Calculated properties

1. Au4Ag in #139, V_Au[0] defect (next to 12 Au), supercell of 25 atoms: DFT (LDA) density of states N(E) averaged over approximately EF ± 0.4 eV 0.264 states/eV per atom
2. Ag2HgSnS3Te in Cm: hybrid DFT (HSE06) lattice parameter a 8.501 Å, cell parameter along the b axis 8.254 Å, lattice constant c 7.420 Å
3. SrAsH in #11, Si_As defect, 1 in every 16 substituted: PBE0 calculated gap between the highest occupied and lowest unoccupied levels 1.156 eV, total spin moment per cell 1 μB, largest single-site spin moment (m_max) 0.191 μB
4. InAl3P2Sb2 in Cm: rSCAN (remark: doubtful: it includes the strain energy of another functional's geometry) ΔEf -0.39 eV/atom
5. TiIrGe in Pnma, (010) surface, 7.9 Å film: hybrid DFT (HSE06) calculated min. direct gap 0.386 eV
6. Ti5TaIn4 in #123: DFT-PBEsol lowest zone-center optical phonon frequency (negative if imaginary) 46.66 cm⁻¹
7. Ga6P5Sb in #156, Si_Ga defect (site 3 of 6), 1 in every 18 substituted: DFT-PBEsol substitutional energy 1.21 eV
8. Ta3Mn in #123, vanadium dopant on a Ta site (13-fold site), 1 in every 24 substituted: DFT (r2SCAN) substitutional energy 0.28 eV
9. WMoGe2Si2 in Amm2: DFT (r2SCAN) ΔEf -0.16 eV/atom
10. ordered GeS0.5Se0.5 in #156, Bi_Se defect, 1 in every 9 substituted: rVV10 density of states N(E) averaged over approximately EF ± 0.4 eV 0.148 states/eV per atom
11. RbKGe2H6 in #6: GAM ΔEf -0.10 eV/atom
12. Cs2RuO2Cl4 in #139, (101) face, 11.6 Å thick layer: MS-PBEl (remark: doubtful: it includes the strain energy of another functional's geometry) E_surf 0.05 J m-2